Simulation summary

* (110)-oriented NiPtGeSi surface in Pmc21, 9.1 Å thick film: GGA-PBEsol surface energy per unit area 1.35 J/m^2
* WTaS2Se2 in P3m1, Nb replacing Ta, sublattice concentration 1/4: PBE+D3(BJ) unit cell dimension a 3.289 Å, c-axis lattice parameter 12.34 Å, average distance from the dopant site to its 6 nearest neighbors 2.518 Å, relative change in volume per atom -0.127 %
* Ag2GeO3 in Pmmn, (100) surface, 7.6 Å film: GGA-PBE work function 5.27 eV
* Ca2F3Br in R3m: r2SCAN meta-GGA one-third of the trace of the high-frequency dielectric tensor 2.559
* (010)-oriented BiSbSTe2 surface in Pm, 6.3 Å thick film: DFT-LDA valence band maximum below the vacuum level 4.98 eV
* SnSi3C4 in P3m1, (11-20) surface, 6.4 Å film: GGA-PBEsol calculated bandgap energy 0.86 eV
* (11-20)-oriented ferroelectric lithium metatantalate surface in R3c, 5.2 Å thick film: GGA-PBE calculated bandgap energy 3.87 eV; vs lab value: bulk LiTaO3 (R3c): band gap 4.7 eV
* MoWS3Te in P3m1, neutral vacancy on the Te sublattice (site 2 of 2), 36-atom supercell, referenced to the pure elements: PBE+D3(BJ) E_form 1.61 eV